Computed values

[MACE-MPA-0 (machine-learned potential)] Cs₂TaBr₆ [Fm3̄m], neutral Ta monovacancy (V_Ta), 36-atom supercell, elemental reference states: formation energy = 3.54 eV
[r2SCAN-L] Si₅Ge₃Sn₂ [Imm2], neutral Ge monovacancy (V_Ge) (site 3 of 3), 30-atom supercell, elemental reference states (remark: doubtful: it includes the strain energy of another functional's geometry): formation energy = 3.23 eV
[DFT-r2SCAN] La₆P₃As₂Bi [P1̄], neutral As self-interstitial (Asᵢ), 36-atom supercell, elemental reference states: formation energy = 1.45 eV
[DFT-r2SCAN] NbW₄Mo [P3m1], neutral W monovacancy (V_W) (next to 3 Mo, 2 Nb and 3 W), 36-atom supercell, elemental reference states (remark: doubtful): formation energy = 3.55 eV
[r2SCAN+rVV10] Co₈Pt [I4/mmm], neutral Co monovacancy (V_Co) (next to 11 Co and 1 Pt), 27-atom simulation cell, Pt-rich chemical potentials (remark: doubtful: it includes the strain energy of another functional's geometry): formation energy = 1.82 eV
[DFT-r2SCAN] ScRu₂P₂ [I4/mmm], neutral Ru monovacancy (V_Ru), 25-atom supercell, elemental reference states: formation energy = 1.56 eV
[DFT-HSE06] Ta₃MoAsP₃ [Amm2], neutral Ta monovacancy (V_Ta) (next to 2 As and 4 P), 24-atom supercell, elemental reference states (remark: doubtful: it includes the strain energy of another functional's geometry): formation energy = 4.06 eV
[r2SCAN+SOC] Zr3IrRhNiAl3 [P3], neutral Al-on-Zr antisite, 27-atom cell, from the pure elements (remark: doubtful: it includes the strain energy of another functional's geometry): formation energy = 1.08 eV